Computed values

Calculations on KScHBP2O9 (P-1) with r²SCAN shifted to the HSE06 gap yield an E_onset (direct absorption, α = 1/μm) of 7.23 eV, a calculated excess of the optical onset over the energy gap of 0.12 eV, an E_onset (direct absorption, α = 10/μm) of 7.34 eV, an absorption coefficient at 589 nm from direct transitions of 0.00 per μm and a theoretical maximum power conversion efficiency of a 0.5 μm thick solar cell from direct absorption of 0.0 %.
With r²SCAN+rVV10, we obtain for orthorhombic La2SSe2 (Cmc2_1, #36) a me* of 0.48 mₑ.
Calculations on monoclinic BaMgSr3 (C2/m, #12) with r²SCAN yield a number of interstitial electrons per formula unit of 0.13.
Calculations on RbCdAsCl6 (P312) with r²SCAN+rVV10 yield an energy above the convex hull of 69 meV per atom, a cohesive energy (E_coh) of 2.80 eV/atom and a mass per unit volume of 2.96 g/cm³.
Calculations on triclinic AgNb4P2RbS20 (P1, #1) with r²SCAN+rVV10 yield an energy above the convex hull of 0.0 meV per atom, a cohesive energy (E_coh) of 4.33 eV/atom and a mass per unit volume of 3.30 g/cm³.
Calculations on the 119Sn Mössbauer spectrum of ZnSnF6 (Fm-3m) with r²SCAN yield a Sn isomer shift relative to CaSnO3 or SnO2 of -0.39 mm/s and a quadrupole splitting (QS) at the Sn site of 0.00 mm/s.
With r²SCAN, we obtain for monoclinic Al5Pd13 (C2/m, #12) a formation enthalpy of -0.71 eV/atom.
With r²SCAN+rVV10, we obtain for orthorhombic BSe6Y3 (Cmc2_1, #36) an electron effective mass me* along the a direction of 0.37 mₑ, an electron mass parallel to the b-axis of 1.6 mₑ and an electron effective mass along the c axis of 2.1 mₑ.
With r²SCAN, we obtain for tetragonal AlGe2LaPd (I-4m2, #119) a volume-specific absorption cross-section σ_abs/V of a small sphere in H₂O (400–700 nm) of 13 μm²/μm³ and a volume-specific absorption cross-section σ_abs/V of a small sphere in H₂O (700–1350 nm) of 6.0 μm²/μm³.
Calculations on Ba3Sb2O6 (P-1) with r²SCAN yield an elastic tensor component C44 of 29.3 GPa, an elastic tensor component C55 of 22.4 GPa, an elastic tensor component C66 of 25.2 GPa, an elastic tensor component C14 of -7.8 GPa, an elastic tensor component C15 of -1.4 GPa and an elastic tensor component C16 of 4.8 GPa.
Calculations on tetragonal Bi4GaLa2 (P-4m2, #115) with r²SCAN+rVV10 yield an Im ε_inter at ħω = 3 eV of 18 and an Im ε_inter at ħω = 5 eV of 7.5.
Calculations on monoclinic Cs3Ho2Te6Tm (C2/m, #12) with r²SCAN+rVV10 yield a formation enthalpy of -1.65 eV/atom.